{"formula": "4H-carborundum", "sg": "P63mc", "case": "fluorine incorporated on the carbon sublattice, 4H polytype, hexagonal (h) C site, charge -1, F relaxed off the site", "xc": "HSE06", "remark": "from a small supercell, whose images affect the defect strongly", "distance from F to Si (the 4th nearest Si among the neighbors of F and of its starting site) [Å]": 2.51, "stretching force constant between F and Si (the 4th nearest Si among the neighbors of F and of its starting site) [eV/Å²]": 1.4}
{"formula": "zinc blende Ge0.5Si0.5", "case": "fluorine interstitial, ordered model, charge -1", "xc": "PBEsol", "distance from F to Si (the nearest Si) [Å]": 1.92, "stretching force constant between F and Si (the nearest Si) [eV/Å²]": 0.8, "distance from F to Si (the 2nd to 4th nearest Si) [Å]": 2.49, "stretching force constant between F and Si (the 2nd to 4th nearest Si) [eV/Å²]": -0.4, "distance from F to Ge (the 3 nearest Ge) [Å]": 2.75, "stretching force constant between F and Ge (the 3 nearest Ge) [eV/Å²]": 1.7}
{"formula": "diamond cubic elemental silicon", "sg": "Fd-3m", "case": "substitutional fluorine impurity, charge +1, F relaxed off the site", "xc": "HSE06", "remark": "from a small supercell, whose images affect the defect strongly; rough, as it relaxed to another structure than r2SCAN's; that move may be an artifact of one k-point; rough, as its distortion may be an artifact of one k-point", "distance from F to Si (the nearest Si among the neighbors of F and of its starting site) [Å]": 1.66, "distance from F to Si (the 2nd nearest Si among the neighbors of F and of its starting site) [Å]": 2.82, "distance from F to Si (the 3rd to 4th nearest Si among the neighbors of F and of its starting site) [Å]": 2.93}